{"formula": "NbMoTi2O8", "sg": "C222", "case": "-3% biaxial strain in the (001) plane", "xc": "PBEsol", "spin polarization ratio near the Fermi energy [%]": 28.63, "maximum spin magnetic moment on a single atom [μB]": 1.426, "strain energy [meV atom⁻¹]": 10.24, "average in-plane normal stress (+ tensile, − compressive) [GPa]": -4.228}
{"formula": "Ba₂FeO₅", "sg": "I4mm", "case": "spins parallel", "xc": "LDA", "spin polarization ratio near the Fermi energy [%]": 59.51, "maximum spin magnetic moment on a single atom [μB]": 1.454}
{"formula": "UNiGa₅", "sg": "P4/mmm", "xc": "HSEsol", "remark": "not the ground state", "spin polarization ratio near the Fermi energy [%]": -12.79, "maximum spin magnetic moment on a single atom [μB]": 1.852}
{"formula": "Fe₄Ga₅Si₃", "sg": "C2", "xc": "r2SCAN", "spin polarization ratio near the Fermi energy [%]": -12.40, "maximum spin magnetic moment on a single atom [μB]": 1.407}
{"formula": "Eu₂Zn₇Al", "sg": "P4̄m2", "case": "+2% uniaxial strain along [110], other dimensions held", "xc": "HSE06", "spin polarization ratio near the Fermi energy [%]": -2.51, "maximum spin magnetic moment on a single atom [μB]": 7.004, "strain energy [meV atom⁻¹]": 1.797, "uniaxial stress (tension positive) [GPa]": 1.355}
{"formula": "Hf2VS6", "sg": "R-3", "case": "at 2 GPa", "xc": "r2SCAN+rVV10", "spin polarization ratio near the Fermi energy [%]": 91.02, "maximum spin magnetic moment on a single atom [μB]": 1.209}
{"formula": "FePb₄", "sg": "P4/mcc", "xc": "r2SCAN", "spin polarization ratio near the Fermi energy [%]": -9.06, "maximum spin magnetic moment on a single atom [μB]": 2.835}
{"formula": "Mo₈Co", "sg": "I4/mmm", "xc": "r2SCAN", "spin polarization ratio near the Fermi energy [%]": 8.05}
{"formula": "CuCrO4", "sg": "Cmcm", "xc": "r2SCAN", "spin polarization ratio near the Fermi energy [%]": -94.97, "maximum spin magnetic moment on a single atom [μB]": 0.653}
{"formula": "Sc4MoIr3", "sg": "I4/mmm", "xc": "HSE06", "remark": "doubtful", "spin polarization ratio near the Fermi energy [%]": -66.48, "maximum spin magnetic moment on a single atom [μB]": 2.119}
{"formula": "Cr₅Ir", "sg": "P4/mmm", "case": "+3% biaxial strain in the (001) plane", "xc": "AM05", "remark": "doubtful: the smearing may have much effect on the result", "spin polarization ratio near the Fermi energy [%]": 9.65, "maximum spin magnetic moment on a single atom [μB]": 0.748}
{"formula": "Ni₃Fe", "sg": "Pmmn", "case": "-1% biaxial strain in the (001) plane", "xc": "GAM", "spin polarization ratio near the Fermi energy [%]": -67.24, "maximum spin magnetic moment on a single atom [μB]": 2.946, "expt.": "unstrained Ni3Fe (phase not stated): ordered moment 2.91 μB (for Fe)"}
{"formula": "Mn₂RuZnC", "sg": "P4/mmm", "xc": "PBEsol", "remark": "not the ground state", "spin polarization ratio near the Fermi energy [%]": -31.77, "Hill shear modulus [GPa]": 96.06, "Young's modulus E in the Hill approximation [GPa]": 250.2, "elastic tensor component C11 [GPa]": 367.0, "elastic tensor component C12 [GPa]": 129.1, "elastic tensor component C13 [GPa]": 97.93}
{"formula": "NiAgB₂Br₈", "sg": "P3̄m1", "xc": "PBEsol", "spin polarization ratio near the Fermi energy [%]": -98.55, "maximum spin magnetic moment on a single atom [μB]": 0.840}
{"formula": "BaRhSeO₆", "sg": "P312", "case": "on the lattice of BaRhTeO6", "xc": "optPBE-vdW", "spin polarization ratio near the Fermi energy [%]": -71.74, "maximum spin magnetic moment on a single atom [μB]": 0.523}
{"formula": "VTaSe₄", "sg": "P2/c", "xc": "r2SCAN", "spin polarization ratio near the Fermi energy [%]": 82.55, "maximum spin magnetic moment on a single atom [μB]": 1.940}